Computed values

- GdP in Fm-3m: r2SCAN magnetic moment per atom 0.00 μB/atom
- TiO$_2$ in P-3m1: r2SCAN E$_f$ -3.15 eV atom⁻¹; vs observed: TiO2 (phase not stated): formation enthalpy -944.7 kJ/mol (298 K)